Crystal, Space group, System, Method, Calculated minimum direct band gap [eV]
InAl2N3, I-4m2, "+3% uniaxial strain along [110], other dimensions held", DFT-HSE06, 2.728
Ba2CdB2O6, C2/m, +1% uniaxial strain along [010], GW (G0W0@HSE06), 5.896